Q: What does r2SCANh give for α-CsCl [Pm-3m]?
A: The high-frequency dielectric constant is 2.67.
In the lab, it shows an electronic permittivity of 2.62 (optical frequencies).

Q: What does B3LYP give for ZnTe [F-43m]?
A: The high-frequency dielectric constant is 7.61.
Experimentally, it has an electronic permittivity of 7.28 (sphalerite).